| Formula | Space group | Method | BEEF-vdW ensemble standard deviation of the CH₃ adsorption energy [eV] |
|---|---|---|---|
| Rb₂Rh₄SiAs₃(001) | Amm2, no. 38 | the study of adsorption in BEEF-vdW (on RPBE's structures) | 0.17 |